formula; space group; system; theory; remark; result; expt.
GaAl₃B₂P₆; Cm; -; PBE+D3(BJ)+SOC; doubtful: it includes the strain energy of another functional's geometry; E_form -0.3 eV/atom; -
NaLaHfZrO6; Cm; -; GGA-PBEsol; -; "volumetric mass density 6.616 g/cc; average nearest-neighbor distance 2.132 angstrom; a 9.854 angstrom; unit cell dimension b 5.766 angstrom; c 5.716 angstrom; angle between the a and c axes of the conventional cell 125.4 deg"; -
NbC; F-43m; (110) surface, 3.4 Å film; SevenNet-0 (machine-learned potential); -; surface energy 2.0 J/m²; NbC (Fm-3m): mean surface energy 2.35 J/m²
Zr₃Ta₄C₇; C2/m; P_C defect (next to 6 Ta), dopant: P, 14.3%; GGA-PBEsol; -; electronic DOS in a window of about ±0.4 eV centered on the Fermi energy 0.305 states/eV per atom; -
IrSn₂; Fm-3m; -; WC; -; calculated energy gap 0.0 eV; band gap 0 eV (a metal, no gap)
La₂Zn₆PbSi₃; P-6m2; -; revTPSS; doubtful: it includes the strain energy of another functional's geometry; energy of mixing ΔE_mix (reference states: LaZn₃Si₂ and LaZn₃Pb₂, both in space group P6/mmm) 27.26 meV/atom; -
BaSrCd₄P₄; C2/m; neutral Cuᵢ defect, 30-atom host supercell; r²SCAN; -; maximum host-atom displacement Δr_max 0.239 angstrom; -
magnesium germanium nitride (MgGeN₂); P3m1; (11-20) face, 9.7 Å thick film; GGA-PBE; -; E_vac − E_VBM 4.9 eV; -